First-principles data

TASK run on substitutional S at the N dangling-bond site (two Si neighbours) close to the Si3N4/GaN polar-face interfaces, a-Si3N4/GaN(0001) Ga-face, interface 1, 5.4 Å into the a-Si3N4 (remark: one site in one model; shallow levels aren't counted) finished: thermodynamically stable charge state for E_F at the GaN valence band maximum = 1 e, q (E_F at GaN CBM) = 0.00 e
HSE06-D3(BJ)//r²SCAN+rVV10 run on Si(100)-(2×1), with one F on each dimer atom, etch step (*Si)SiF3 + Br2(g) → *SiBr + SiBrF3(g) (Br2 breaking the last Si-Si back bond; once the site has reacted with 2 F2), 1.18 nm² cell (remark: its k-points omit Γ, so the gap may be too wide) finished: calculated electronic band gap of the thin slab prior to the step, with surface states included = 2.08 eV, highest occupied level of the slab relative to the vacuum level before reaction = -7.27 eV, lowest unoccupied level of the slab relative to the vacuum level before reaction = -5.18 eV
r²SCAN run on N-for-O substitution with H introduced near the bixbyite In2O3(001)/amorphous Al2O3 heterointerface, 7.2 Å inside the bixbyite In2O3 layer, measured from interface 1 (remark: one site in one model; the passivant doesn't stay bonded at the defect; its depth differs with its charge; this method missed its lab check) finished: O–H separation at charge state +5 = 0.973 Å, harmonic O-H stretch wavenumber, charge state +5 = 3593 cm⁻¹, anharmonic O–H stretch-mode frequency at charge state +5 = 3389 cm⁻¹, harmonic O-D bond-stretching wavenumber, charge state q = +5 = 2616 cm⁻¹, anharmonic O-deuterium stretching vibrational frequency in the +5 charge state = 2507 cm⁻¹
BEEF-vdW on rev-vdW-DF2 geometries run on unfunctionalized RuO2(110), ordered monolayer of the alcohol C8H18O (R-OH → RO* + H*, R = octyl, H* on a surface anion), 2.55 molecules per square nanometre, with 1 in the computational cell (remark: this kind of calculation missed its lab check; r2SCAN+rVV10's magnetism here may be an artefact; such changes were mostly too negative; without spin, though the layer may be magnetic) finished: work function difference (coated minus uncoated) = -0.83 eV